Computed values

crystal & system & method & remark & result \\
\hline
Si(100)-(2×1), with one H on each dimer atom & band of the C-C stretch of CH bonded to two C (mixed with the bend of CH bonded to two C; the 2nd highest in wavenumber of 4 such; one mode per cell) at the reacting site after the step Si-H* + SiPh(OMe)3 → Si-SiPh(OMe)2* + MeOH, 1.2 nm² cell & rev-vdW-DF2 & the product may have lower forms & ⟨d⟩ of the stretching bonds 1.399 Å \\
(0001) face of beta-Si₃N₄ carrying 6.0 NH₂ sites and 6.0 NH sites per nm² & band of the C-H stretch of CH2 bonded to two C (the lower in wavenumber of 2 such; one mode per cell) at the reacting site after the step Ru(chd)(CO)3 → Ru(chd)(CO)2* + CO (chd = 1,3-cyclohexadiene), 1.5 nm² cell & DFT-PBEsol & the product may have lower forms & ⟨d⟩ of the stretching bonds 1.110 Å \\
α-cristobalite SiO2(101) with 4.9 single silanols per nm² & band of the O-H stretch of hydrogen-bonded OH bonded to Si (one mode per cell) at the reacting site before the step O-Hf(OMe)3* + H2S → O-Hf(OMe)2(SH)* + MeOH (earlier: Hf(OMe)4 monomer binds at O-H and loses OMe as MeOH), 1.6 nm² cell & r2SCAN+rVV10 & - & ⟨d⟩ of the stretching bonds 0.981 Å; Cartesian force constant of the bonded pair projected onto the bond axis 40.6 eV/Å²; H···O H-bond distance 1.81 Å \\
Ru(0001)-(2×2)-O (hcp hollow, 1/4 ML) & band of the C-H stretch of CH2 bonded to C and Ru (the higher in wavenumber of 2 such; one mode per cell) at the reacting site after the step Pt(MeCp)Me3 → C9H15Pt* + H* (Pt(MeCp)Me3 dissociates at a C-H bond of the ring's methyl), 1.0 nm² cell & r2SCAN+rVV10 & the product may have lower forms & ⟨d⟩ of the stretching bonds 1.093 Å; Cartesian force constant of the bonded pair projected onto the bond axis 30.1 eV/Å² \\
hydroxylated α-Al₂O₃(0001) surface with 15.3 bridging OH groups per nm² & band of the Al-O stretch of OH bonded to two Al (mixed with the bend of OH bonded to two Al; 2 modes per cell) at the reacting site before the step O-H* + O-Hf(OH)3* → (O)2Hf(OH)2* + H2O (earlier: HfCl4 binds at O-H and loses Cl as HCl, then H2O replaces the grafted group's Cl with OH, releasing HCl (three times)), 1.4 nm² cell & rev-vdW-DF2 & - & ⟨d⟩ of the stretching bonds 1.817 Å \\
zinc-blende ZnS(110) with 1 ML of H₂S (one per surface Zn), one-third dissociated into SH and H & band of the S-H stretch of weakly hydrogen-bonded SH bonded to three Zn (2 modes per cell), 1.2 nm² cell & rev-vdW-DF2 & - & ⟨d⟩ of the stretching bonds 1.365 Å \\
bare Ir(111) surface & band of the symmetric W-Cl stretch of Cl bonded to Ir and W (one mode per cell) at the reacting site after the step WCl5 → WCl4* + Cl*, 1.0 nm² cell & DFT-PBEsol & the product may have lower forms & ⟨d⟩ of the stretching bonds 2.378 Å \\
Si0.5Ge0.5(100)-(2×1), with one H on each dimer atom & band of the N-C stretch of CH3 bonded to N (mixed with the C-C stretch of CH3 bonded to C; 3 modes per cell) at the reacting site after the step Si-H* + Hf(NEtMe)4 → Si-Hf(NEtMe)3* + HNEtMe, 1.2 nm² cell & r2SCAN+rVV10 & one random arrangement of the alloy; the product may have lower forms & ⟨d⟩ of the stretching bonds 1.453 Å; Cartesian force constant of the bonded pair projected onto the bond axis 19.5 eV/Å²; proportion of the band due to the named motion 39 % \\
bare Al(111) surface & band of the Al-Mo stretch of Mo bonded to three Al, two Cl and two O (mixed with the motion of the slab's own bonds; one mode per cell) at the reacting site after the step MoO2Cl2 → MoO2Cl* + Cl*, 1.1 nm² cell & DFT-PBEsol & the product may have lower forms & ⟨d⟩ of the stretching bonds 2.536 Å \\
amorphous InGaZnO₄ slab bearing 6.9 OH per square nanometer of surface & band of the C-C stretch of CH3 bonded to C (mixed with the skeletal bend at SiH2 bonded to N and O; bend of OH bonded to Ga and In; the 3rd highest in wavenumber of 3 such; one mode per cell) at the reacting site before the step O-H* + O-SiH2(NHtBu)* → (O)2SiH2* + tBuNH2 (earlier: SiH2(NHtBu)2 binds at O-H and loses NHtBu as tBuNH2), 1.2 nm² cell & rev-vdW-DF2 & one small patch, and a learned potential made the glass & ⟨d⟩ of the stretching bonds 1.535 Å \\
SH/H-terminated Ge(100)-(2×1) (one of each per dimer, all SH on the same side of the dimer row) & band of the Ge-S stretch of S bonded to Ge and Hf (mixed with the Hf-S stretch of S bonded to Ge and Hf; one mode per cell) at the reacting site after the step S-H* + Hf(NMe2)4 → S-Hf(NMe2)3* + HNMe2, 1.3 nm² cell & r2SCAN+rVV10 & the product may have lower forms & ⟨d⟩ of the stretching bonds 2.219 Å; Cartesian force constant of the bonded pair projected onto the bond axis 10.5 eV/Å²; proportion of the band due to the named motion 75 % \\
diamond(111) with each topmost C atom bonded to one H atom & band of the C-H stretch of CH bonded to three C (16 modes per cell), 0.9 nm² cell & r2SCAN+rVV10 & - & ⟨d⟩ of the stretching bonds 1.106 Å; Cartesian force constant of the bonded pair projected onto the bond axis 26.4 eV/Å² \\
OH-covered monoclinic HfO₂(-111) (2.3 terminal OH nm⁻², 2.3 bridging OH nm⁻²) & band of the O-H stretch of OH bonded to two Hf (2 modes per cell) at the reacting site before the step O-H* + HfCp2Cl2 → O-Hf(C5H5)2Cl* + HCl, 1.3 nm² cell & r2SCAN+rVV10 & other bonds also changed, which the equation doesn't show & ⟨d⟩ of the stretching bonds 0.965 Å; Cartesian force constant of the bonded pair projected onto the bond axis 48.1 eV/Å² \\
bare W(110) surface & band of the C-O stretch of O bonded to C and two W (the lower in wavenumber of 2 such; one mode per cell) at the reacting site after the step Mo(CO)6 → Mo(CO)5* + CO*, 1.1 nm² cell & DFT-PBEsol & the product may have lower forms & ⟨d⟩ of the stretching bonds 1.395 Å \\
bare Mo(110) surface & band of the antisymmetric C-H stretch of CH3 bonded to In and Mo (one mode per cell) at the reacting site after the step InMe3 → InMe2* + Me*, 1.1 nm² cell & rev-vdW-DF2 & the product may have lower forms & ⟨d⟩ of the stretching bonds 1.102 Å \\
bare Cu(111) & band of the symmetric Mo-Cl stretch of Cl bonded to Cu and Mo (one mode per cell) at the reacting site after the step MoO2Cl2 → MoOCl2* + O*, 0.9 nm² cell & DFT-PBEsol & the product may have lower forms & ⟨d⟩ of the stretching bonds 2.297 Å \\
(111)-oriented bixbyite Y₂O₃ with a hydroxylated surface (bridging OH: 3.1 nm⁻²) & band of the Mo-Cl stretch of Cl bonded to Mo (mixed with the skeletal bend at Mo bonded to Cl and three O; one mode per cell) at the reacting site after the step O-H* + MoO2Cl2 → O-MoO2Cl* + HCl, 1.9 nm² cell & DFT-PBEsol & the product may have lower forms & ⟨d⟩ of the stretching bonds 2.260 Å \\
bare Rh(111) & band of the Co-C stretch of C bonded to Co, O and three Rh (mixed with the skeletal bend at Rh bonded to C, O and 9 Rh; the lower in wavenumber of 2 such; one mode per cell) at the reacting site after the step CoCp(CO)2 → Co(C5H5)(CO)* + CO*, 1.0 nm² cell & r2SCAN+rVV10 & the product may have lower forms & ⟨d⟩ of the stretching bonds 1.824 Å; Cartesian force constant of the bonded pair projected onto the bond axis 8.3 eV/Å²; proportion of the band due to the named motion 21 % \\
GaN(10-10) passivated with one NH₂ group on every outermost Ga and one H atom on every outermost N & band of the N-H stretch of hydrogen-bonded NH2 bonded to Ga (one mode per cell) at the reacting site after the step N-H* + SiMe3(NMe2) → N-SiMe3* + HNMe2, 1.0 nm² cell & DFT-PBEsol & another conformer than in r2SCAN+rVV10; the product may have lower forms & ⟨d⟩ of the stretching bonds 1.034 Å \\